Calculated properties

At the HSE06 level, a pair made of an O-on-C substitution and a missing C atom in 4H-silicon carbide (4H polytype, charge -1, spin 1/2, on the hexagonal site of C and the quasi-cubic site of C, about Cs symmetry, nucleus: C with 4 Si at 1.84 to 2.19 Å, 2.19 Å from the atom with the most spin, mean of 2 alike) shows an A(¹³C) principal value (smallest in magnitude) of 63.6 MHz, an A(¹³C) principal value (second largest in magnitude) of 64.1 MHz, a largest-magnitude principal value of the ¹³C hyperfine tensor of 77.9 MHz and a core-polarization contribution to the ¹³C isotropic hyperfine coupling constant of -3.99 MHz.

According to ωB97M-V//r2SCAN+rVV10, the etch step (*O)3Si(OH) + HCl(g) → (*O)3SiCl + H2O(g) (HCl replacing OH) on amorphous SiO2 with 4.1 OH per nm² (at a site where one Si atom starts bonded to O at 1.60, O at 1.63, O at 1.64, O at 1.64 Å, 1.45 nm² cell) (remark: not checked against measurements; one patch of a glass that a learned potential made; one site of one small amorphous model; the surface is metastable, as it has a lower form) has an initial-state adsorption energy E_ads (negative values indicate binding) of -0.33 eV, an energy change of reaction, separated reactants to products after desorption of 0.25 eV, an overall reaction energy at the most favorable site found, separated reactants to separated products of 0.20 eV, a final-state energy before desorption, relative to the separated reactants of 0.04 eV and a ΔE_des of the gaseous product of 0.21 eV.

According to HSE06, a Ge-on-N substitution in wurtzite aluminum nitride [P6₃mc] (charge 0, spin 1/2, about C1 symmetry, nucleus: Al with 3 N at 1.88 to 1.89 Å and 1 Ge at 2.26 Å, 2.26 Å from the atom with the most spin) (remark: the isotropic part lacks core polarization) has a smallest-magnitude principal value of the ²⁷Al hyperfine tensor of -13.3 MHz, an aluminum-27 A-tensor principal value ranked second by magnitude of -14.8 MHz and an aluminum-27 A-tensor principal value with the largest magnitude of -15.2 MHz.

At the rev-vdW-DF2 level, solid W(C4H6)(CO)4 (C4H6 has SMILES C=CC=C) (molecular crystal, space group P-1, 2 formula units per primitive cell, hypothetical packing copied from the Cr analogue) (remark: this method missed its lab check on differences between like compounds; melting and decomposition are ignored; this method overstates metal-organics' vapor pressures, on average over tenfold; this functional's sublimation energies depend on the pseudopotentials) shows a decadic logarithm of the saturation pressure p_sat in Pa at 0 °C of -0.1, a decadic logarithm of the saturation pressure p_sat in Pa at 25 °C of 1.2, a decadic logarithm of the saturation pressure p_sat in Pa at 50 °C of 2.3, a decadic logarithm of the saturation pressure p_sat in Pa at 100 °C of 4.1 and a temperature giving 1 Torr saturation vapor pressure over the solid of 318 K.

At the CCSD(T)//ωB97X-D3(BJ) level, the gas-phase dissociation MnCp → Mn + Cp (remark: not checked against measurements) shows a 0 K bond dissociation energy of 2.53 eV.

At the r2SCAN+rVV10 level, polar orthorhombic (Pca21) Hf0.5Zr0.5O2 with Ge on 6.25% of the cation sites ((111) film at 0% biaxial strain, one quasi-random Hf15Zr15Ge2O64 cell) shows a mean Bader charge on Ge atoms of 2.52 e, a mean Bader charge on Hf atoms of 2.73 e, a mean Bader charge on Zr atoms of 2.69 e and a mean Bader charge on O atoms of -1.35 e.

According to ωB97M-V//ωB97X-D3(BJ), the splitting of a free RuBr₂ molecule into neutral RuBr and Br fragments (remark: not checked against measurements; includes a large, rough spin-orbit shift) has a 0 K bond dissociation energy of 3.09 eV.

At the HSE06+rVV10 on r2SCAN+rVV10 geometries level, one Fe atom on suspended single-layer 1H-MoTe₂ containing one Mo vacancy (remark: the same calculation in r2SCAN+rVV10 missed its lab check) shows an E_bind at the most favourable binding site, free-atom reference, positive when bound of 5.87 eV and an energy relative to an adatom on the pristine sheet at its deepest site of -4.74 eV.

At the HSE06 on r2SCAN geometries level, an O atom (bonded to 2 In and 2 Ga at 1.88 to 2.45 Å) in a-InGaZnO (In:Ga:Zn = 2:2:1) (undefected host, quenched structure no. 6) (remark: such values missed their lab check; a learned potential made the glass) shows a NQCC C_Q for ¹⁷O of 4.56 MHz.

According to r2SCAN+rVV10, tricarbonyl(2,3-dimethylbutadiene)ruthenium adsorbed on a full inhibitor layer of ethanol (bound by EtOH → C2H5O* + ½ H2; 6.7 per nm²), less one molecule per cell, on bare TiN(100) slab (surface cell area 1.78 nm²) (remark: its electronic state is in doubt) has a shortest distance from the molecule's C to an inhibitor's H of 2.69 Å, a z-position of the precursor Ru relative to the top heavy atom of the undisturbed layer of 2.3 Å and a total Bader charge of the adsorbed molecule of -0.01 e.

At the scalar-relativistic ωB97M-V level, the isolated neutral He–Sc diatomic system (energies in the center-of-mass system, collision at zero impact parameter, lowest state found) (remark: not checked against measurements) shows an apsis of the collision at 1 eV of 1.745 Å, an apsis of the collision at 3 eV of 1.415 Å, an apsis of the collision at 10 eV of 1.116 Å, an apsis of the collision at 30 eV of 0.836 Å, an apsis of the collision at 100 eV of 0.552 Å and an apsis of the collision at 300 eV of 0.3667 Å.

At the PBEsol level, the band of the Si-H stretch of SiH2 bonded to two Ge (4 modes per cell) at the reacting site before the step H* + H* → H2(g) (with both atoms from the first of two neighbouring top atoms that aren't dimerised (SiH-H and SiH-H); each site atom also has an outer H) on H-covered Ge(001)-2×1, with its top layer of Si (2.6 nm² surface cell) (remark: not checked against measurements) shows an I_IR per cell (E ⊥ surface) of 25 km/mol.

According to PBEsol + non-self-consistent spin-orbit coupling on rescaled r2SCAN geometries, a freestanding (110) thin film (t = 3 nm) of iridium [Fm-3m] (22-monolayer film, J ∥ [1-10], 300 K) (remark: not checked against measurements) has a ballistic Landauer conductance per width of 53.2 G₀/nm, a ballistic electrical conductance divided by cross-section area of 1.38 ×10¹⁵ S/m², a bulk-normalized ballistic conductance per area of 0.712 and a σ/σ_bulk (same constant τ) of 0.571.

At the r2SCAN+rVV10 level, the reaction Hf(NMe2)4 → C8H23HfN4* + H* (by C-H scission; Hf(NMe2)4 = tetrakis(dimethylamido)hafnium) at a full inhibitor layer of benzaldehyde (bound by benzaldehyde → C7H5O* + ½ H2; 2.0 per nm²), less one molecule per cell, on clean W(110) surface (surface cell area 1.48 nm²) (remark: not checked against measurements) shows an E_TS − E(separated reactants) of -1.76 eV, an E_a from the adsorbed state of 0.74 eV, an inhibitor-induced shift in transition-state energy (inhibited minus uninhibited surface, each at its best site) of 1.86 eV and a reaction energy before product desorption, relative to the separated reactants of -3.30 eV.

At the PBEsol level, Mn hopping along the Cu/TiN coincidence interface (Cu(111) ∥ TiN(111), Ti-terminated) (4:3 lattice match, 30° rotation, strains of -2.4% and -2.4% in TiN) (remark: the same calculation in r2SCAN missed its lab check; an idealized interface; may depend on the cell's width) shows an E_m(Mn_i) along [-101], interstitial or interstitialcy of 0.70 eV and an E_m(Mn_i) along [1-21], interstitial or interstitialcy of 0.70 eV.

At the r2SCAN+rVV10//rev-vdW-DF2 level, the reaction CH3CC* → CH3C* + C* on Ru(10-11) (remark: not checked against measurements) shows a Δ_rE for separately adsorbed species of -1.04 eV.